compound & symmetry & functional & result \\
\hline
TlYNbO₂ & P1 & r2SCAN & crystallographic density D_x 7.65 g/cm3; energy above the convex hull of competing phases 128 meV/atom; E_coh 5.92 eV per atom; Fermi-level density of states 0.25 per eV per atom \\
NiPd₅Te & P4/mmm & r2SCAN & ΔE_f -0.13 eV per atom \\
Mn2FeCuN & P4/mmm & r2SCAN & G-modulus 62 GPa; E 163 GPa \\
NiPd₂F₆ & P4₂/mnm & r2SCAN+U & G-modulus 19 GPa; E 54 GPa \\